Crystal, System, Functional, Remark, Result
bilayer of α-In2Se3-type Al2Se3 (fourfold side down) in AbBcA BaAcB stacking, "stacking sequence read from the bottom up, capital letters denote anions", rev-vdW-DF2, "not checked against measurements; rough, as the gap is nearly or fully closed; sensitive to the choice of valence shells", vertical distance between the nearest atomic planes of adjacent layers 3.254 Å
a bilayer of BiTeBr (Te-Bi-Br from the bottom) on BiTeBr (Br-Bi-Te from the bottom) in AcB CaB stacking, "sites lettered from the bottom, anions in capitals", DFT (LDA), not checked against measurements, vertical distance between the nearest atomic planes of adjacent layers 2.942 Å; electrostatic potential step Δφ across the slab (vacuum above minus below) -56.2 mV; interlayer C-mode frequency (rigid-layer approximation) 16.0 1/cm; interlayer breathing mode of rigid layers 26.9 1/cm; difference in mean electrostatic potential at the atomic sites (upper layer minus lower) -55.7 mV
bilayer of PtSSe (Se-Pt-S from the bottom) on PtSSe (S-Pt-Se from the bottom) in AbC AbC stacking, "stacking sequence read from the bottom up, capital letters denote anions", r2SCAN+rVV10, not checked against measurements, vertical distance between the nearest atomic planes of adjacent layers 3.080 Å; interlayer C-mode frequency (rigid-layer approximation) 16.0 1/cm; interlayer breathing mode of rigid layers 22.1 1/cm
"two-layer ZrSSe on PtSe2 heterostructure in the AbC AcB stacking, with S-Zr-Se sequence from the bottom in the top layer", "anion positions in capital letters, lowest plane first, strained to remove the lattice mismatch", rev-vdW-DF2, not checked against measurements; sensitive to the choice of valence shells, vertical distance between the nearest atomic planes of adjacent layers 3.024 Å
"PtSSe on PtS2 with the S plane at the interface (S-Pt-Se upward), AbC AbC stacking", "anion positions in capital letters, lowest plane first, strained to remove the lattice mismatch", rev-vdW-DF2, not checked against measurements; sensitive to the choice of valence shells, vertical distance between the nearest atomic planes of adjacent layers 2.427 Å
a bilayer of SnSSe (S-Sn-Se from the bottom) in AbC AcB stacking, "sites lettered from the bottom, anions in capitals", rev-vdW-DF2, not checked against measurements; sensitive to the choice of valence shells, vertical distance between the nearest atomic planes of adjacent layers 2.965 Å
bilayer of GaSe-type Ga2SSe (Se-Ga-Ga-S from the bottom) on PtSe2 in AbC AbbA stacking, "anion positions in capital letters, lowest plane first, strained to remove the lattice mismatch", DFT (LDA), not checked against measurements, vertical distance between the nearest atomic planes of adjacent layers 2.876 Å; electrostatic potential step Δφ across the slab (vacuum above minus below) 40.8 mV; interlayer C-mode frequency (rigid-layer approximation) 18.2 1/cm; interlayer breathing mode of rigid layers 23.9 1/cm
parallel bilayer of H-WTe2 on PtS2 in AbC AbA stacking, "anion positions in capital letters, lowest plane first, strained to remove the lattice mismatch", DFT (LDA), not checked against measurements, vertical distance between the nearest atomic planes of adjacent layers 2.943 Å; electrostatic potential step Δφ across the slab (vacuum above minus below) 476.6 mV; interlayer C-mode frequency (rigid-layer approximation) 19.1 1/cm; interlayer breathing mode of rigid layers 22.7 1/cm